* 1T-Lu2CCl2: MACE-MPA-0+D3(BJ) (machine-learned potential) C44 4.48 GPa, polycrystalline Poisson's ratio ν (Hill average) 0.276
* As1 Ga3 P1 Sb1 in P3m1: DFT-PBEsol C44 34.50 GPa, polycrystalline Poisson's ratio ν (Hill average) 0.260, empirical Vickers hardness estimate 5.612 GPa, polycrystalline longitudinal elastic wave velocity vl 4.741 km/s, isotropic aggregate VS 2.698 km/s, Debye temperature from elastic constants 310.9 K
* Cs5 K1 Sb2 in P-6m2: SevenNet-0 (machine-learned potential) C44 4.12 GPa, polycrystalline Poisson's ratio ν (Hill average) 0.298, polycrystalline longitudinal elastic wave velocity vl 2.139 km/s, isotropic aggregate VS 1.147 km/s, Debye temperature from elastic constants 100.6 K
* Ti4Ru in I4/m: SevenNet-0 (machine-learned potential) C44 31.79 GPa, polycrystalline Poisson's ratio ν (Hill average) 0.414, polycrystalline longitudinal elastic wave velocity vl 5.214 km/s, isotropic aggregate VS 2.001 km/s, Debye temperature from elastic constants 267.4 K
* Nd2InNO3 in I4mm: MACE-MPA-0 (machine-learned potential) C44 61.94 GPa, polycrystalline Poisson's ratio ν (Hill average) 0.302, polycrystalline longitudinal elastic wave velocity vl 4.931 km/s, isotropic aggregate VS 2.627 km/s, Debye temperature from elastic constants 350.1 K
* HfTa3Cr4 in P4/mmm: PET-OMat-S (machine-learned potential) C44 45.52 GPa, polycrystalline Poisson's ratio ν (Hill average) 0.359, polycrystalline longitudinal elastic wave velocity vl 4.489 km/s, isotropic aggregate VS 2.103 km/s, Debye temperature from elastic constants 283.7 K
* Ru2Co3Si10 in R-3m: PET-OMat-S (machine-learned potential) C44 66.99 GPa, polycrystalline Poisson's ratio ν (Hill average) 0.355, polycrystalline longitudinal elastic wave velocity vl 6.472 km/s, isotropic aggregate VS 3.066 km/s, Debye temperature from elastic constants 428.1 K
* Ni3 Zr5 in P4/mmm: EAM (force field) C44 71.56 GPa, polycrystalline Poisson's ratio ν (Hill average) 0.327, polycrystalline longitudinal elastic wave velocity vl 4.893 km/s, isotropic aggregate VS 2.479 km/s, Debye temperature from elastic constants 318.9 K
* Ga1 Hg1 Mn2 in P4/mmm: PET-OMat-S (machine-learned potential) C44 54.33 GPa, polycrystalline Poisson's ratio ν (Hill average) 0.265, polycrystalline longitudinal elastic wave velocity vl 3.596 km/s, isotropic aggregate VS 2.033 km/s, Debye temperature from elastic constants 269.3 K
* TiS2 (titanium(IV) sulfide) in P63mc: DFT (LDA) C44 11.07 GPa, polycrystalline Poisson's ratio ν (Hill average) 0.257
* Mo2RhCo in P4/mmm: MACE-MPA-0 (machine-learned potential) C44 160.5 GPa, polycrystalline Poisson's ratio ν (Hill average) 0.298, polycrystalline longitudinal elastic wave velocity vl 6.484 km/s, isotropic aggregate VS 3.479 km/s, Debye temperature from elastic constants 479.9 K
* B4 Cr1 Nb4 Os1 in P4/m: MACE-MPA-0 (machine-learned potential) C44 197.9 GPa, polycrystalline Poisson's ratio ν (Hill average) 0.277, polycrystalline longitudinal elastic wave velocity vl 7.612 km/s, isotropic aggregate VS 4.228 km/s, Debye temperature from elastic constants 615.2 K
* Cu1 V1 in P4/mmm: PET-OMat-S (machine-learned potential) C44 99.00 GPa, polycrystalline Poisson's ratio ν (Hill average) 0.371, polycrystalline longitudinal elastic wave velocity vl 5.405 km/s, isotropic aggregate VS 2.449 km/s, Debye temperature from elastic constants 353.1 K
* Cs3RbNa2BiAs in P3m1: MACE-MPA-0 (machine-learned potential) C44 7.16 GPa, polycrystalline Poisson's ratio ν (Hill average) 0.259, polycrystalline longitudinal elastic wave velocity vl 2.180 km/s, isotropic aggregate VS 1.244 km/s, Debye temperature from elastic constants 115.4 K
* Cr3 Ga4 Mn1 in P4/mmm: PET-OMat-S (machine-learned potential) C44 68.25 GPa, polycrystalline Poisson's ratio ν (Hill average) 0.392
* Cu1 S2 Tl1 in P-4m2: WC C44 26.79 GPa, polycrystalline Poisson's ratio ν (Hill average) 0.356, polycrystalline longitudinal elastic wave velocity vl 3.832 km/s, isotropic aggregate VS 1.813 km/s, Debye temperature from elastic constants 215.8 K
* Au1 Bi8 Rh2 Zn1 in I4/mmm: PET-OMat-S (machine-learned potential) C44 6.60 GPa, polycrystalline Poisson's ratio ν (Hill average) 0.402, polycrystalline longitudinal elastic wave velocity vl 2.695 km/s, isotropic aggregate VS 1.089 km/s, Debye temperature from elastic constants 121.8 K
* Pt2 Ta3 in I4/mmm: MACE-MPA-0 (machine-learned potential) C44 97.84 GPa, polycrystalline Poisson's ratio ν (Hill average) 0.320, polycrystalline longitudinal elastic wave velocity vl 4.087 km/s, isotropic aggregate VS 2.103 km/s, Debye temperature from elastic constants 273.0 K
* Mg2 S3 Te1 Zn2 in R3m, lattice parameters set to Mg2Cd2S3Te values: DFT-PBEsol C44 15.80 GPa, polycrystalline Poisson's ratio ν (Hill average) 0.250, polycrystalline longitudinal elastic wave velocity vl 4.225 km/s, isotropic aggregate VS 2.438 km/s, Debye temperature from elastic constants 271.6 K
* Ga1 In2 P1 Sb2 in I-4m2: DFT (LDA) C44 37.29 GPa, polycrystalline Poisson's ratio ν (Hill average) 0.279, empirical Vickers hardness estimate 4.387 GPa, polycrystalline longitudinal elastic wave velocity vl 4.138 km/s, isotropic aggregate VS 2.290 km/s, Debye temperature from elastic constants 248.2 K
* Co3 Ge2 Se2 in R-3m: MACE-MPA-0 (machine-learned potential) C44 67.51 GPa, polycrystalline Poisson's ratio ν (Hill average) 0.294, polycrystalline longitudinal elastic wave velocity vl 4.757 km/s, isotropic aggregate VS 2.571 km/s, Debye temperature from elastic constants 346.0 K
* Zn4O3Se in I-42m, on the lattice of Zn4O3S: MACE-MPA-0 (machine-learned potential) C44 46.06 GPa, polycrystalline Poisson's ratio ν (Hill average) 0.388, polycrystalline longitudinal elastic wave velocity vl 5.402 km/s, isotropic aggregate VS 2.314 km/s, Debye temperature from elastic constants 324.0 K
* C1 Ge1 O4 in I-4: SevenNet-l3i5 (machine-learned potential) C44 46.27 GPa, polycrystalline Poisson's ratio ν (Hill average) 0.225, polycrystalline longitudinal elastic wave velocity vl 5.398 km/s, isotropic aggregate VS 3.215 km/s, Debye temperature from elastic constants 470.1 K
* Co3Sn2Pd2Ni in P-4m2: MACE-MPA-0 (machine-learned potential) (remark: doubtful: it relaxed to a cell whose proportions differ from the given one's by over 8%) C44 63.00 GPa, polycrystalline Poisson's ratio ν (Hill average) 0.371, polycrystalline longitudinal elastic wave velocity vl 4.370 km/s, isotropic aggregate VS 1.982 km/s, Debye temperature from elastic constants 273.5 K
* Hg1 Mg1 Se1 Te1 in R3m: DFT-PBEsol C44 10.92 GPa, polycrystalline Poisson's ratio ν (Hill average) 0.365, polycrystalline longitudinal elastic wave velocity vl 3.207 km/s, isotropic aggregate VS 1.480 km/s, Debye temperature from elastic constants 158.3 K
* Mn1 Zn1 in P4/mmm, lattice parameters set to MnAl values: MACE-MPA-0 (machine-learned potential) (remark: doubtful: it relaxed to a cell whose proportions differ from the given one's by over 8%) C44 116.4 GPa, polycrystalline Poisson's ratio ν (Hill average) 0.286, polycrystalline longitudinal elastic wave velocity vl 5.185 km/s, isotropic aggregate VS 2.838 km/s, Debye temperature from elastic constants 397.1 K
* Al1 Ce2 Rh3 in R-3m, lattice parameters set to La2Rh3Al values: DFT-r2SCAN (remark: doubtful) C44 17.33 GPa, polycrystalline Poisson's ratio ν (Hill average) 0.303, polycrystalline longitudinal elastic wave velocity vl 3.855 km/s, isotropic aggregate VS 2.049 km/s, Debye temperature from elastic constants 254.7 K
* Cr1 Mo1 W1 in P-4m2: PET-OMat-S (machine-learned potential) C44 72.34 GPa, polycrystalline Poisson's ratio ν (Hill average) 0.375, polycrystalline longitudinal elastic wave velocity vl 5.176 km/s, isotropic aggregate VS 2.314 km/s, Debye temperature from elastic constants 314.7 K
* Pb3 S4 Zn1 in R-3m: PET-OMAD-S (machine-learned potential) C44 33.06 GPa, polycrystalline Poisson's ratio ν (Hill average) 0.409
* Ga4 Mn3 Pd1 Y2 in P-4m2: PET-OMat-S (machine-learned potential) (remark: doubtful: it relaxed to a cell whose proportions differ from the given one's by over 8%) C44 36.81 GPa, polycrystalline Poisson's ratio ν (Hill average) 0.311, polycrystalline longitudinal elastic wave velocity vl 3.726 km/s, isotropic aggregate VS 1.950 km/s, Debye temperature from elastic constants 246.5 K
* Ga1 K1 S4 Si1 in I-4: SevenNet-l3i5 (machine-learned potential) C44 10.65 GPa, polycrystalline Poisson's ratio ν (Hill average) 0.278, polycrystalline longitudinal elastic wave velocity vl 3.970 km/s, isotropic aggregate VS 2.203 km/s, Debye temperature from elastic constants 246.4 K
* Co1 Gd1 Pb5 in P4/mmm: PET-OMat-S (machine-learned potential) C44 2.17 GPa, polycrystalline Poisson's ratio ν (Hill average) 0.428, polycrystalline longitudinal elastic wave velocity vl 2.297 km/s, isotropic aggregate VS 0.815 km/s, Debye temperature from elastic constants 91.92 K